According to r²SCAN, rhombohedral Pb5 S1 Se3 Te1 (R3m) (remark: doubtful) has an electron effective mass of 0.15 mₑ.

According to r²SCAN, Zn2HgSbI3 (Pm) has an electron effective mass of 0.14 mₑ.

At the LDA level, Rb2SnMg2Te4 (C2/m) (remark: doubtful) shows an electron effective mass of 0.40 mₑ.

At the WC level, monoclinic Cu2 S1 Se3 Si1 Zn1 (Cm) shows an electron effective mass of 0.10 mₑ.

According to r²SCAN, BaSrAs2 (P-6m2) has an electron effective mass of 0.21 mₑ.

At the r²SCAN level, monoclinic Al6 As2 P3 Sb1 (Cm) (remark: doubtful) shows an electron effective mass of 0.32 mₑ.

At the AK13 level, tetragonal Ge1 Mg1 N2 (I-42d) shows an electron effective mass of 0.32 mₑ.

According to MN15-L, monoclinic Ca1 Cl1 O1 (C2/m) has an electron effective mass of 1.09 mₑ.

At the rVV10 level, Sb2S2Se (R-3m) (remark: doubtful: the gap is so narrow that the bands may be inverted) shows an electron effective mass of 0.16 mₑ.

According to LDA, Cd2MgZn3Te6 (P1) has an electron effective mass of 0.08 mₑ.

At the r2SCAN+D3(BJ) level, orthorhombic Ba2 Hf1 O1 S3 (Immm) shows an electron effective mass of 0.59 mₑ.

At the rev-vdW-DF2 level, tetragonal Cd1 Mg2 O4 Zn1 (I-42m) shows an electron effective mass of 0.24 mₑ.

According to r²SCAN, tetragonal Br4 Li1 Ni1 (I-4) (remark: not the ground state; doubtful) has an electron effective mass of 2.76 mₑ.

At the MGGAC level, rhombohedral Mg2 Se2 Te3 Zn3 (R3m) shows an electron effective mass of 0.26 mₑ.

At the r²SCAN level, V4Co4SiGe3 (P-43m) shows an electron effective mass of 0.43 mₑ.

According to GGA-PBEsol, MgZn3Se3Te (Pmm2) has an electron effective mass of 0.11 mₑ.